Relaxed structures from a DFT study of these cases:
- the reaction Cu* + Cl* + NH3(g) → Cu(NH2)* + HCl(g) at a top Cu atom (originally bonded to 4 Cl) on CuCl2(001)
- the reaction Cu(NH2)* + Cl* → Cu vacancy + CuCl(NH2)(g) at a top Cu atom (originally bonded to 4 Cl) on CuCl2(001)
- the reaction Cu* + 2 Cl* → Cu vacancy + CuCl2(g) at a top Cu atom (originally bonded to 4 Cl) on CuCl2(001)
- the reaction Cu* + 2 Cl* + NH3(g) → Cu vacancy + CuCl(NH2)(g) + HCl(g) at a top Cu atom (originally bonded to 4 Cl) on CuCl2(001)
- the etch reaction CuCl2(s) + NH3(g) → CuCl(NH2)(g) + HCl(g) of bulk CuCl2 (C2/m)
- a top Cu atom (originally bonded to 4 Cl) carrying 1 NH2 (the surface has 1 Cl fewer) on CuCl2(001)

They can include metastable forms and reference structures, such as a clean host or a free molecule. Learned potentials proposed many of the starting structures, and made any amorphous part.

A slab (59 Cl, 30 Cu, 2 H and 1 N atoms, net moment 30 μB), relaxed in r2SCAN+rVV10 with the first 30 atoms held:
92
Lattice="13.0369 0 0 -2.5868 12.7777 0 0 0 27.5" pbc="T T F"
Cl 9.778 0.508 6
Cl 6.129 1.36 6
Cl 2.48 2.212 6.001
Cl 11.868 3.064 6
Cl 8.219 3.916 6
Cl 4.57 4.767 6.001
Cl 0.921 5.619 6
Cl 10.309 6.471 6
Cl 6.66 7.323 6.001
Cl 3.011 8.175 6
Cl -0.638 9.027 6
Cl 8.75 9.879 6
Cl 5.101 10.73 6
Cl 1.452 11.582 6
Cl -2.197 12.434 6.001
Cu 4.473 0.582 7.36
Cu 0.824 1.434 7.36
Cu 10.212 2.286 7.36
Cu 6.563 3.138 7.36
Cu 2.914 3.989 7.36
Cu -0.735 4.841 7.36
Cu 8.653 5.693 7.36
Cu 5.004 6.545 7.36
Cu 1.355 7.397 7.36
Cu 10.743 8.249 7.36
Cu 7.094 9.1 7.36
Cu 3.445 9.952 7.36
Cu -0.204 10.804 7.36
Cu 9.184 11.656 7.36
Cu 5.535 12.508 7.36
Cl 12.203 0.652 8.716
Cl 8.558 1.506 8.718
Cl 4.908 2.359 8.716
Cl 1.257 3.212 8.716
Cl 10.643 4.065 8.717
Cl 6.999 4.916 8.716
Cl 3.352 5.769 8.716
Cl -0.304 6.621 8.717
Cl 9.08 7.476 8.725
Cl 5.445 8.325 8.728
Cl 1.791 9.173 8.718
Cl -1.861 10.024 8.716
Cl 7.526 10.871 8.728
Cl 3.882 11.727 8.719
Cl 0.23 12.58 8.716
H 6.757 9.375 11.171
H 7.957 8.395 11.627
Cl 4.855 0.269 11.738
Cl 1.213 1.088 11.712
Cl 10.602 1.953 11.734
Cl 6.959 2.829 11.743
Cl 3.329 3.675 11.711
Cl -0.344 4.52 11.735
Cl 5.478 6.253 11.723
Cl 1.759 7.078 11.732
Cl 3.812 9.663 11.739
Cl 0.178 10.475 11.741
Cl 9.564 11.248 11.723
Cl 5.891 12.204 11.738
Cl 9.051 5.392 11.763
Cl 11.115 7.917 11.764
N 7.221 8.996 11.997
Cu 12.585 0.286 13.055
Cu 8.963 1.17 13.12
Cu 5.302 2.041 13.097
Cu 1.669 2.874 13.062
Cu 11.075 3.7 13.115
Cu 7.361 4.624 13.089
Cu 3.784 5.466 13.054
Cu 0.139 6.269 13.115
Cu 5.887 8.095 13.095
Cu 2.198 8.839 13.12
Cu -1.502 9.727 13.088
Cu 7.839 10.483 13.095
Cu 4.288 11.395 13.148
Cu 0.62 12.255 13.097
Cu 9.617 7.035 13.24
Cl 3.632 1.268 14.445
Cl -0.006 2.097 14.406
Cl 2.098 4.67 14.407
Cl 4.201 7.228 14.413
Cl 8.353 12.306 14.413
Cl 7.28 0.431 14.471
Cl 9.408 2.952 14.466
Cl 5.729 3.823 14.456
Cl 11.479 5.512 14.462
Cl 7.833 6.378 14.478
Cl 0.541 8.051 14.467
Cl 9.909 8.914 14.477
Cl 2.591 10.636 14.469
Cl -1.043 11.485 14.457
Cl 6.164 9.86 14.562

A slab (59 Cl, 30 Cu, 2 H and 1 N atoms, net moment 30 μB), relaxed in r2SCAN+rVV10 with the first 30 atoms held:
92
Lattice="13.0369 0 0 -2.5868 12.7777 0 0 0 27.5" pbc="T T F"
Cl 9.778 0.508 6
Cl 6.129 1.36 6
Cl 2.48 2.212 6.001
Cl 11.868 3.064 6
Cl 8.219 3.916 6
Cl 4.57 4.767 6.001
Cl 0.921 5.619 6
Cl 10.309 6.471 6
Cl 6.66 7.323 6.001
Cl 3.011 8.175 6
Cl -0.638 9.027 6
Cl 8.75 9.879 6
Cl 5.101 10.73 6
Cl 1.452 11.582 6
Cl -2.197 12.434 6.001
Cu 4.473 0.582 7.36
Cu 0.824 1.434 7.36
Cu 10.212 2.286 7.36
Cu 6.563 3.138 7.36
Cu 2.914 3.989 7.36
Cu -0.735 4.841 7.36
Cu 8.653 5.693 7.36
Cu 5.004 6.545 7.36
Cu 1.355 7.397 7.36
Cu 10.743 8.249 7.36
Cu 7.094 9.1 7.36
Cu 3.445 9.952 7.36
Cu -0.204 10.804 7.36
Cu 9.184 11.656 7.36
Cu 5.535 12.508 7.36
Cl 12.203 0.659 8.715
Cl 8.548 1.512 8.711
Cl 4.904 2.358 8.717
Cl 1.258 3.212 8.719
Cl 10.647 4.065 8.718
Cl 6.985 4.923 8.713
Cl 3.342 5.771 8.714
Cl -0.29 6.616 8.727
Cl 9.087 7.469 8.713
Cl 5.441 8.324 8.725
Cl 1.812 9.161 8.743
Cl -1.856 10.022 8.719
Cl 7.521 10.885 8.705
Cl 3.887 11.714 8.733
Cl 0.235 12.576 8.72
H 4.734 9.796 11.018
Cl 7.663 8.824 11.613
Cl 5.961 12.166 11.648
Cl 4.86 0.197 11.743
Cl 10.558 1.986 11.732
Cl 6.883 2.83 11.707
Cl 8.974 5.382 11.717
Cl 5.175 6.389 11.723
Cl 9.63 11.393 11.702
Cl 1.214 1.168 11.75
Cl 3.261 3.721 11.781
Cl 11.129 7.895 11.773
H 3.422 9.194 11.766
Cl 0.166 10.455 11.771
Cl -0.407 4.573 11.852
N 4.34 9.603 11.939
Cl 1.677 7.137 12.102
Cu 5.581 8.341 12.807
Cu 9.305 7.246 12.997
Cu 7.973 10.573 13.029
Cu 4.363 11.189 13.048
Cu 12.601 0.369 13.093
Cu 8.899 1.129 13.055
Cu 5.292 1.989 13.098
Cu 1.618 2.918 13.139
Cu 10.936 3.724 13.135
Cu 7.319 4.607 13.065
Cu -1.513 9.715 13.102
Cu 0.621 12.216 13.112
Cu 3.681 5.471 13.176
Cu -0.144 6.347 13.261
Cu 2.185 8.352 13.969
Cl 7.628 6.466 14.334
Cl 7.227 0.293 14.356
Cl 9.246 2.914 14.433
Cl 5.669 3.827 14.423
Cl 9.812 8.967 14.423
Cl 6.312 9.8 14.397
Cl 8.329 12.359 14.407
Cl 3.656 1.209 14.467
Cl -0.042 2.125 14.483
Cl 2.65 10.471 14.469
Cl -1.071 11.496 14.461
Cl 2.088 4.624 14.567
Cl 11.281 5.451 14.561
Cl 4.039 7.254 14.614
Cl 0.111 8.079 14.75

A slab (59 Cl, 30 Cu, 2 H and 1 N atoms, net moment 30 μB), relaxed in r2SCAN+rVV10 with the first 30 atoms held:
92
Lattice="13.0369 0 0 -2.5868 12.7777 0 0 0 27.5" pbc="T T F"
Cl 9.778 0.508 6
Cl 6.129 1.36 6
Cl 2.48 2.212 6.001
Cl 11.868 3.064 6
Cl 8.219 3.916 6
Cl 4.57 4.767 6.001
Cl 0.921 5.619 6
Cl 10.309 6.471 6
Cl 6.66 7.323 6.001
Cl 3.011 8.175 6
Cl -0.638 9.027 6
Cl 8.75 9.879 6
Cl 5.101 10.73 6
Cl 1.452 11.582 6
Cl -2.197 12.434 6.001
Cu 4.473 0.582 7.36
Cu 0.824 1.434 7.36
Cu 10.212 2.286 7.36
Cu 6.563 3.138 7.36
Cu 2.914 3.989 7.36
Cu -0.735 4.841 7.36
Cu 8.653 5.693 7.36
Cu 5.004 6.545 7.36
Cu 1.355 7.397 7.36
Cu 10.743 8.249 7.36
Cu 7.094 9.1 7.36
Cu 3.445 9.952 7.36
Cu -0.204 10.804 7.36
Cu 9.184 11.656 7.36
Cu 5.535 12.508 7.36
Cl 12.204 0.656 8.719
Cl 8.56 1.498 8.726
Cl 4.911 2.357 8.719
Cl 1.255 3.213 8.715
Cl 10.644 4.062 8.718
Cl 6.998 4.915 8.713
Cl 3.339 5.772 8.705
Cl -0.307 6.626 8.711
Cl 9.077 7.481 8.713
Cl 5.437 8.319 8.725
Cl 1.806 9.17 8.733
Cl -1.859 10.029 8.717
Cl 7.522 10.883 8.714
Cl 3.896 11.71 8.743
Cl 0.237 12.578 8.721
H 3.857 8.72 11.016
Cl 5.39 6.041 11.611
Cl 1.78 7.044 11.648
Cl 1.165 1.102 11.749
Cl 3.265 3.601 11.701
Cl -0.367 4.558 11.729
Cl 9.024 5.439 11.715
Cl 11.112 7.994 11.704
Cl 7.285 8.962 11.722
Cl 0.252 10.499 11.742
Cl 4.892 0.287 11.768
Cl 10.543 2.015 11.85
Cl 6.99 2.827 11.771
H 4.19 10.123 11.765
Cl 9.52 11.367 11.779
N 3.97 9.143 11.937
Cl 5.855 12.242 12.099
Cu 5.451 8.175 12.804
Cu 7.263 4.743 12.994
Cu 3.735 5.392 13.027
Cu 2.419 8.806 13.046
Cu 12.566 0.359 13.137
Cu 5.285 2.078 13.1
Cu 1.622 2.878 13.092
Cu 11.04 3.844 13.132
Cu 0.143 6.355 13.054
Cu 9.456 7.216 13.062
Cu -1.416 9.717 13.097
Cu 0.672 12.269 13.11
Cu 7.887 10.609 13.175
Cu 8.856 1.406 13.258
Cu 4.767 11.502 13.968
Cl 7.696 6.541 14.332
Cl 5.678 3.905 14.421
Cl 2.058 4.685 14.407
Cl 11.499 5.66 14.43
Cl 4.163 7.172 14.395
Cl 0.627 8.161 14.354
Cl 9.894 8.986 14.423
Cl 3.627 1.292 14.461
Cl -0.021 2.141 14.481
Cl 2.781 10.628 14.466
Cl -0.975 11.476 14.464
Cl 9.415 3.163 14.557
Cl 6.212 9.903 14.613
Cl 8.403 12.336 14.566
Cl 7.211 0.811 14.75

A molecule (1 Cl, 1 Cu, 2 H and 1 N atoms, net moment 1 μB), relaxed in r2SCAN+rVV10:
5
pbc="F F F"
Cu 0.866 0.107 0.13
Cl 2.872 0.342 0.412
N -0.862 -0.101 -0.121
H -1.456 0.518 -0.659
H -1.42 -0.866 0.238
